* HfOsSi (P-62m), r2SCAN structure: HSE06 + Boltzmann transport with a constant mean free path (remark: the same calculation in r2SCAN missed its lab check; so anisotropic that a polycrystal's value can lie far from the mean) apparent Hall density at T = 295 K based on the magnitude of the average RH 0.772 ×10²² cm⁻³
* orthorhombic CaPtSn (Pnma, no. 62), r2SCAN structure, axes b < a < c: HSE06 + Boltzmann transport with a constant mean free path (remark: the same calculation in r2SCAN missed its lab check; the mean Hall coefficient's sign depends on the scattering that is assumed) apparent Hall density at T = 295 K based on the magnitude of the average RH 3.10 ×10²² cm⁻³, ratio of Hall mobility to mean free path (in nm) at 295 K 0.970 cm²/Vs
* Y5Si3C (P63/mcm), r2SCAN structure: PBEsol + Boltzmann transport with a constant mean free path (remark: the same calculation in r2SCAN missed its lab check; so anisotropic that a polycrystal's value can lie far from the mean) apparent Hall density at T = 295 K based on the magnitude of the average RH 3.34 ×10²² cm⁻³, ratio of Hall mobility to mean free path (in nm) at 295 K 0.691 cm²/Vs
* FeB-type zirconium monosilicide, r2SCAN structure, axes b < c < a: PBEsol + Boltzmann transport with a constant mean free path (remark: the same calculation in r2SCAN missed its lab check) apparent Hall density at T = 295 K based on the magnitude of the average RH 0.708 ×10²² cm⁻³, ratio of Hall mobility to mean free path (in nm) at 295 K 2.97 cm²/Vs
* tetragonal Zr9Ni11 (I4/m, no. 87), r2SCAN structure: r2SCAN + SOC + Boltzmann transport with a constant mean free path (remark: the same calculation in r2SCAN missed its lab check) apparent Hall density at T = 295 K based on the magnitude of the average RH 1.23 ×10²² cm⁻³, ratio of Hall mobility to mean free path (in nm) at 295 K 1.96 cm²/Vs
* tetragonal LuAg4 (I4/m, no. 87), r2SCAN structure: r2SCAN + SOC + Boltzmann transport with a constant mean free path (remark: the same calculation in r2SCAN missed its lab check) apparent Hall density at T = 295 K based on the magnitude of the average RH 2.89 ×10²² cm⁻³, ratio of Hall mobility to mean free path (in nm) at 295 K 1.38 cm²/Vs
* orthorhombic YPdSn (Pnma, no. 62), r2SCAN structure, axes b < a < c: HSE06 + Boltzmann transport with a constant mean free path (remark: the same calculation in r2SCAN missed its lab check) apparent Hall density at T = 295 K based on the magnitude of the average RH 2.13 ×10²² cm⁻³, ratio of Hall mobility to mean free path (in nm) at 295 K 1.54 cm²/Vs
* hexagonal SrHg3 (P63/mmc, no. 194), r2SCAN structure: r2SCAN + SOC + Boltzmann transport with a constant mean free path (remark: the same calculation in r2SCAN missed its lab check) apparent Hall density at T = 295 K based on the magnitude of the average RH 3.08 ×10²² cm⁻³, ratio of Hall mobility to mean free path (in nm) at 295 K 1.12 cm²/Vs
* rhombohedral Sr3Ag2 (R-3, no. 148), r2SCAN structure: r2SCAN + Boltzmann transport with a constant mean free path (remark: this method missed its lab check; the bands' parts of the mean Hall coefficient nearly cancel, so unequal scattering could change even its sign) apparent Hall density at T = 295 K based on the magnitude of the average RH 5.94 ×10²² cm⁻³, ratio of Hall mobility to mean free path (in nm) at 295 K 0.341 cm²/Vs
* half-Heusler NiZnSb, r2SCAN structure: PBEsol + Boltzmann transport with a constant mean free path (remark: the same calculation in r2SCAN missed its lab check) apparent Hall density at T = 295 K based on the magnitude of the average RH 3.42 ×10²² cm⁻³, ratio of Hall mobility to mean free path (in nm) at 295 K 1.84 cm²/Vs
* monoclinic Re2SbO6 (C2/c, no. 15), r2SCAN structure, axes b < c < a: LAK + Boltzmann transport with a constant mean free path (remark: the same calculation in r2SCAN missed its lab check; so anisotropic that a polycrystal's value can lie far from the mean; numerically unsure, as it hardly conducts in one direction) apparent Hall density at T = 295 K based on the magnitude of the average RH 0.932 ×10²² cm⁻³
* tetragonal Ti2Cu (I4/mmm, no. 139), r2SCAN structure: r2SCAN + Boltzmann transport with a constant mean free path (remark: this method missed its lab check) apparent Hall density at T = 295 K based on the magnitude of the average RH 1.52 ×10²² cm⁻³, ratio of Hall mobility to mean free path (in nm) at 295 K 2.42 cm²/Vs
* orthorhombic RbHg2 (Imma, no. 74), r2SCAN structure, axes a < b < c: r2SCAN + SOC + Boltzmann transport with a constant mean free path (remark: the same calculation in r2SCAN missed its lab check) apparent Hall density at T = 295 K based on the magnitude of the average RH 2.88 ×10²² cm⁻³, ratio of Hall mobility to mean free path (in nm) at 295 K 0.929 cm²/Vs
* orthorhombic RhGa3 (Cmcm, no. 63), r2SCAN structure, axes a < c < b: LAK + Boltzmann transport with a constant mean free path (remark: the same calculation in r2SCAN missed its lab check) apparent Hall density at T = 295 K based on the magnitude of the average RH 3.27 ×10²² cm⁻³, ratio of Hall mobility to mean free path (in nm) at 295 K 1.16 cm²/Vs
* MgAuGa (P-62m), r2SCAN structure: r2SCAN + SOC + Boltzmann transport with a constant mean free path (remark: the same calculation in r2SCAN missed its lab check; the mean Hall coefficient's sign depends on the scattering that is assumed) apparent Hall density at T = 295 K based on the magnitude of the average RH 7.90 ×10²² cm⁻³, ratio of Hall mobility to mean free path (in nm) at 295 K 0.518 cm²/Vs
* hexagonal SrAu5 (P6/mmm, no. 191), r2SCAN structure: LAK + Boltzmann transport with a constant mean free path (remark: the same calculation in r2SCAN missed its lab check) apparent Hall density at T = 295 K based on the magnitude of the average RH 2.32 ×10²² cm⁻³, ratio of Hall mobility to mean free path (in nm) at 295 K 2.16 cm²/Vs
* orthorhombic NbRuP (Pnma, no. 62), r2SCAN structure, axes b < a < c: PBEsol + Boltzmann transport with a constant mean free path (remark: the same calculation in r2SCAN missed its lab check; so anisotropic that a polycrystal's value can lie far from the mean) apparent Hall density at T = 295 K based on the magnitude of the average RH 5.11 ×10²² cm⁻³, ratio of Hall mobility to mean free path (in nm) at 295 K 0.313 cm²/Vs
* cubic LiPtAl2 (Fm-3m, no. 225), r2SCAN structure: LAK + Boltzmann transport with a constant mean free path (remark: the same calculation in r2SCAN missed its lab check) apparent Hall density at T = 295 K based on the magnitude of the average RH 2.66 ×10²² cm⁻³, ratio of Hall mobility to mean free path (in nm) at 295 K 2.18 cm²/Vs
* cubic HfOs (Pm-3m, no. 221), r2SCAN structure: r2SCAN + Boltzmann transport with a constant mean free path (remark: this method missed its lab check) apparent Hall density at T = 295 K based on the magnitude of the average RH 1.10 ×10²² cm⁻³, ratio of Hall mobility to mean free path (in nm) at 295 K 2.03 cm²/Vs
* cubic Li2AuIn (F-43m, no. 216), r2SCAN structure: PBEsol + Boltzmann transport with a constant mean free path (remark: the same calculation in r2SCAN missed its lab check) apparent Hall density at T = 295 K based on the magnitude of the average RH 10.0 ×10²² cm⁻³, ratio of Hall mobility to mean free path (in nm) at 295 K 0.632 cm²/Vs
* monoclinic AuAl (P21/m, no. 11), r2SCAN structure, axes b < a < c: PBEsol + Boltzmann transport with a constant mean free path (remark: the same calculation in r2SCAN missed its lab check; so anisotropic that a polycrystal's value can lie far from the mean) apparent Hall density at T = 295 K based on the magnitude of the average RH 11.6 ×10²² cm⁻³, ratio of Hall mobility to mean free path (in nm) at 295 K 0.408 cm²/Vs
* ZrRhGe (Pnma), r2SCAN structure, axes b < a < c: HSE06 + Boltzmann transport with a constant mean free path (remark: the same calculation in r2SCAN missed its lab check) apparent Hall density at T = 295 K based on the magnitude of the average RH 13.1 ×10²² cm⁻³, ratio of Hall mobility to mean free path (in nm) at 295 K 0.274 cm²/Vs
* hexagonal Hf5Ge3 (P63/mcm, no. 193), r2SCAN structure: r2SCAN + SOC + Boltzmann transport with a constant mean free path (remark: the same calculation in r2SCAN missed its lab check) apparent Hall density at T = 295 K based on the magnitude of the average RH 3.32 ×10²² cm⁻³, ratio of Hall mobility to mean free path (in nm) at 295 K 0.778 cm²/Vs
* monoclinic Bi7Cu4S12 (C2/m, no. 12), r2SCAN structure, axes b < c < a: HSE06 + Boltzmann transport with a constant mean free path (remark: the same calculation in r2SCAN missed its lab check; so anisotropic that a polycrystal's value can lie far from the mean) apparent Hall density at T = 295 K based on the magnitude of the average RH 0.0656 ×10²² cm⁻³, ratio of Hall mobility to mean free path (in nm) at 295 K 11.3 cm²/Vs